| Compound | Case | Method | Remark | Result |
|---|---|---|---|---|
| 2H-MoSe2 (P63/mmc) with V on 12.5% of the Mo sites (2.0×10²¹ cm⁻³) | bulk layered crystal, periodic array of neutral dopants, at the undoped r2SCAN+rVV10 lattice, no spin-orbit coupling | TASK on r2SCAN+rVV10 geometries | not checked against measurements | total spin moment per impurity 0.70 Bohr magnetons; V magnetic moment 0.76 Bohr magnetons; mag. moment on the atoms bonded to V -0.20 Bohr magnetons |
| β-Ga2O3 (C2/m) with substitutional W_Ga at a concentration of 1.6×10²¹ cm⁻³ (4.17% of Ga sites) | neutral impurity under periodic boundary conditions, site surrounded by 6 O, site-symmetry group m (C_s), cell held at the undoped r2SCAN lattice, without spin-orbit coupling | LAK on r2SCAN geometries | not checked against measurements; dopant states pin the Fermi level, so the carrier count is an estimate | total spin moment per impurity 2.92 Bohr magnetons; W magnetic moment 2.26 Bohr magnetons; mag. moment on the atoms bonded to W 0.12 Bohr magnetons |
| 3C-SiC:B (F-43m, [B] = 1.8×10²¹ cm⁻³, 3.7% of C sites) | periodically doped with neutral impurities, r2SCAN cell parameters from before doping, excluding SOC | TASK on r2SCAN geometries | not checked against measurements; its carriers are neither clearly free nor bound | total spin moment per impurity 0.85 Bohr magnetons; B magnetic moment 0.16 Bohr magnetons; mag. moment on the atoms bonded to B 0.09 Bohr magnetons |
| 4H-SiC (P63mc) at a substitutional Ga doping level of 7.6×10²⁰/cm³ (1.56% of C lattice sites) | charge-neutral periodic doping, hexagonal site bonded to 4 silicon atoms, cell fixed to the undoped r2SCAN lattice, dopant site symmetry 3m, no spin-orbit interaction | LAK on r2SCAN geometries | not checked against measurements; another form is close in energy, and other methods may prefer it | total spin moment per impurity 1 Bohr magnetons; Ga magnetic moment 0.26 Bohr magnetons; mag. moment on the atoms bonded to Ga 0.17 Bohr magnetons |
| 0.781 at.% N-substituted Si (Fd-3m, impurity density 3.9×10²⁰ cm⁻³) | neutral impurities periodically arranged on sites of 3m symmetry, undoped crystal's r2SCAN cell dimensions, no spin-orbit interaction | TASK on r2SCAN geometries | not checked against measurements; another form is close in energy, and other methods may prefer it | total spin moment per impurity 1 Bohr magnetons; N magnetic moment 0.05 Bohr magnetons; mag. moment on the atoms bonded to N 0.28 Bohr magnetons |
| 4H-SiC (P63mc) with Bi on 6.25% of the C sites (3.0×10²¹ cm⁻³) | periodic array of neutral dopants, site beside 4 Si (hexagonal), at the undoped r2SCAN lattice, site symmetry 3m, no spin-orbit coupling | HSE06 on r2SCAN geometries | not checked against measurements; another form is close in energy, and other methods may prefer it | total spin moment per impurity 0.56 Bohr magnetons; Bi magnetic moment 0.15 Bohr magnetons; mag. moment on the atoms bonded to Bi 0.07 Bohr magnetons |
| hexagonal SiC (4H, P6₃mc) with 1.3×10²¹ Bi atoms/cm³ occupying 2.78% of the C positions | charge-neutral periodic doping, hexagonal site bonded to 4 silicon atoms, cell fixed to the undoped r2SCAN lattice, dopant site symmetry 3m, no spin-orbit interaction | HSE06 on r2SCAN geometries | not checked against measurements; another form is close in energy, and other methods may prefer it; dopant states pin the Fermi level, so the carrier count is an estimate | total spin moment per impurity 0.50 Bohr magnetons; Bi magnetic moment 0.01 Bohr magnetons; mag. moment on the atoms bonded to Bi 0.04 Bohr magnetons |
| GaN (hexagonal, P63mc) with 6.25% Zn occupancy on the Ga site (2.7×10²¹ cm⁻³) | periodically doped with neutral impurities, r2SCAN cell parameters from before doping, excluding SOC | r2SCAN | not checked against measurements | total spin moment per impurity 0.38 Bohr magnetons; Zn magnetic moment 0.03 Bohr magnetons; mag. moment on the atoms bonded to Zn 0.22 Bohr magnetons |
| ZnO (P63mc) with Ti on 6.25% of the Zn sites (2.6×10²¹ cm⁻³) | periodic array of neutral dopants, at the undoped r2SCAN lattice, no spin-orbit coupling | r2SCAN | not checked against measurements | total spin moment per impurity 0.92 Bohr magnetons; Ti magnetic moment 0.81 Bohr magnetons; mag. moment on the atoms bonded to Ti -0.03 Bohr magnetons |
| bulk SiGe (F-43m) in which N substitutes for 6.25% of the Ge (N_N = 1.5×10²¹ cm⁻³) | ordered alloy host, periodically repeated neutral impurities of 3m point symmetry, r2SCAN lattice of the dopant-free host, spin-orbit coupling not included | LAK on r2SCAN geometries | not checked against measurements; another form is close in energy, and other methods may prefer it | total spin moment per impurity 1 Bohr magnetons; N magnetic moment 0.07 Bohr magnetons; mag. moment on the atoms bonded to N 0.27 Bohr magnetons |
| Si3Ge (P-4m2) with N on 6.25% of the Ge sites (7.5×10²⁰ cm⁻³) | ordered alloy, periodic array of neutral dopants, at the undoped r2SCAN lattice, site symmetry m, no spin-orbit coupling | TASK on r2SCAN geometries | not checked against measurements; another form is close in energy, and other methods may prefer it | total spin moment per impurity 1 Bohr magnetons; N magnetic moment 0.05 Bohr magnetons; mag. moment on the atoms bonded to N 0.28 Bohr magnetons |
| hexagonal SiC (4H, P6₃mc) with 3.0×10²¹ Sb atoms/cm³ occupying 6.25% of the C positions | charge-neutral periodic doping, hexagonal site bonded to 4 silicon atoms, cell fixed to the undoped r2SCAN lattice, dopant site symmetry 3m, no spin-orbit interaction | r2SCAN | not checked against measurements; another form is close in energy, and other methods may prefer it | total spin moment per impurity 0.70 Bohr magnetons; Sb magnetic moment 0.08 Bohr magnetons; mag. moment on the atoms bonded to Sb 0.11 Bohr magnetons |